{"formula": "cubic perovskite MgRbF3", "sg": "Pm-3m", "xc": "LAK", "theoretical band-gap energy [eV]": 8.37}
{"formula": "trigonal Pt-Ni-Cu-Al compound PtNiCuAl2", "sg": "No. 156", "xc": "GGA-PBE", "N(E) within ~0.2 eV of EF [states/eV per atom]": 0.439}
{"formula": "orthorhombic MgSiN2", "sg": "Pna21", "case": "neutral N vacancy (site 2 of 2), 32-atom cell, from the pure elements", "xc": "GGA-PBEsol", "remark": "doubtful", "formation enthalpy [eV]": 5.49}
{"formula": "fluorite-type CoSi2", "sg": "No. 225", "xc": "RPBE", "N(E) within ~0.4 eV of EF [states/eV per atom]": 0.364}
{"formula": "tetragonal magnesium zinc aluminum oxide (MgZnAl4O8)", "sg": "No. 119", "case": "Si_Al, 1 in every 8 substituted", "xc": "GGA-PBE", "theoretical width of the largest electronic gap close to EF [eV]": 3.881, "theoretical E_LUMO − E_HOMO [eV]": 0.000}
{"formula": "trigonal Pb2SnS2Se", "sg": "No. 156", "case": "(11-20)-oriented surface, 6.4 Å thick film", "xc": "WC", "EA [eV]": 3.77}
{"formula": "Ni2GeSi", "sg": "P21/m", "case": "(001) surface, 11.5 Å film", "xc": "r²SCAN", "remark": "doubtful: it includes the strain energy of another functional's geometry", "surface formation energy [J/m²]": 1.55}
{"formula": "Sn2Si2Ge3C", "sg": "R3m", "xc": "r²SCAN", "N(E) within ~0.4 eV of EF [states/eV per atom]": 0.099}
{"formula": "tetragonal indium gallium antimonide (InGaSb2)", "sg": "No. 115", "case": "V_Sb^0 (next to 2 Ga and 2 In), 24-atom cell, μi = μi(pure element)", "xc": "RPBE", "remark": "doubtful: it includes the strain energy of another functional's geometry", "formation enthalpy [eV]": 1.80}
{"formula": "ferroelectric LiNbO3", "sg": "No. 161", "case": "(11-20)-oriented surface, 10.3 Å thick film", "xc": "GGA-PBEsol", "EA [eV]": 3.88, "measured": "LiNbO3 (R3c): electron affinity 1.5 eV"}
{"formula": "rhombohedral magnesium cadmium zinc oxide (Mg2CdZnO4)", "sg": "No. 160", "xc": "vdW-DF", "theoretical band-gap energy [eV]": 1.46}
{"formula": "SnGeSi2O8", "sg": "C2", "xc": "GGA-PBE", "formation energy per atom [eV per atom]": -2.10}
{"formula": "trigonal GeSn2SiO8", "sg": "No. 143", "xc": "GGA-PBE", "reciprocal of the direction-averaged inverse hole effective mass [m_0]": 3.457}
{"formula": "LiFeP", "sg": "P4/nmm", "case": "Ni substituting for Fe, 1 in 8", "xc": "revTPSS", "remark": "doubtful: it includes the strain energy of another functional's geometry", "substitution energy E_sub [eV]": -0.41}
{"formula": "IrRuO4", "sg": "Cmmm", "xc": "optB88-vdW", "formation energy per atom [eV per atom]": -1.26}
{"formula": "orthorhombic tantalum tungsten sulfide (TaWS4)", "sg": "No. 51", "case": "free-standing 2D crystal, layer number N = 1", "xc": "optB88-vdW", "theoretical band-gap energy [eV]": 0.00}
{"formula": "orthorhombic Si2C", "sg": "No. 20", "xc": "GGA-PBE", "N(E) within ~0.4 eV of EF [states/eV per atom]": 0.064, "enthalpy of mixing ΔH_mix with respect to pure P43212 silicon and P43212 carbon [meV/atom]": -44.18}
{"formula": "hexagonal diamond Sn", "sg": "P63/mmc", "case": "(0001) surface, 18.9 Å film, hydrogen-capped", "xc": "PET-OMAD-S (machine-learned potential)", "surface energy referenced to the bulk and molecular H2 [J/m²]": 0.412}
{"formula": "rhombohedral scandium oxide (Sc2O3)", "sg": "No. 167", "case": "(0001)-oriented surface, 4.8 Å thick film", "xc": "rigid-ion Morse (force field)", "surface formation energy [J/m²]": 1.83}
{"formula": "rhombohedral SiC", "sg": "No. 166", "case": "(11-20)-oriented surface, 9.2 Å thick film", "xc": "PET-OMAD-S (machine-learned potential)", "surface formation energy [J/m²]": 2.57, "measured": "SiC (phase not stated): mean surface energy 2.8 J/m² (ceramic)"}
{"formula": "rhombohedral Fe-Co compound Fe3Co2", "sg": "No. 166", "case": "(0001)-oriented surface, 4.1 Å thick film", "xc": "GGA-PBE", "magnetic moment per atom [Bohr magnetons per atom]": 2.37}
{"formula": "cubic rubidium tungsten oxide (RbWO3)", "sg": "No. 221", "xc": "r²SCAN", "cell volume per atom [Å³ per atom]": 12.5}
{"formula": "SiGe3S8", "sg": "C2", "case": "neutral S vacancy (site 3 of 4), 24-atom cell", "xc": "GGA-PBE", "theoretical width of the largest electronic gap close to EF [eV]": 1.119, "theoretical E_LUMO − E_HOMO [eV]": 1.119}
{"formula": "ScGa2Al3N6", "sg": "Cm", "xc": "HSEsol", "theoretical width of the largest electronic gap close to EF [eV]": 4.422, "theoretical E_LUMO − E_HOMO [eV]": 4.422}
{"formula": "TiVSi4", "sg": "Amm2", "xc": "SevenNet-0 (machine-learned potential)", "formation energy per atom [eV per atom]": -0.48}
{"formula": "orthorhombic TiSi3C4", "sg": "No. 25", "case": "V_Si^0 (site 2 of 2), calculated in a cell of 32 atoms", "xc": "GGA-PBEsol", "average outward movement of the atoms coordinating the defect site [Å]": -0.108, "largest displacement magnitude among host-lattice atoms [Å]": 0.670}
{"formula": "tetragonal Bi-Pd compound Bi2Pd", "sg": "No. 139", "case": "(100)-oriented surface, 6.7 Å thick film", "xc": "r²SCAN", "remark": "doubtful: it includes the strain energy of another functional's geometry", "surface formation energy [J/m²]": 0.56}
{"formula": "hexagonal MoPI", "sg": "No. 186", "case": "free-standing 2D crystal, 2-layer", "xc": "r²SCAN+D3(BJ)", "cleavage energy Ecl [J/m²]": 1.04}
{"formula": "monoclinic WMoS2Te2", "sg": "No. 8", "case": "free-standing 2D crystal, 3-layer", "xc": "rev-vdW-DF2", "electron effective mass m* [m_0]": 0.51}
{"formula": "hexagonal zirconium nitride (ZrN)", "sg": "No. 194", "case": "(10-10)-oriented surface, 5.5 Å thick film", "xc": "GGA-PBEsol", "surface formation energy [J/m²]": 2.27}
{"formula": "trigonal Ga4N3P", "sg": "No. 156", "case": "V_Ga^0 (site 2 of 4), 32-atom cell, μi = μi(pure element)", "xc": "GGA-PBE", "formation enthalpy [eV]": 0.64}
{"formula": "MgBi", "case": "(11-20) film, about 9 Å thick, with Pb for the outermost Mg", "xc": "GGA-PBE", "theoretical band-gap energy [eV]": 0.00}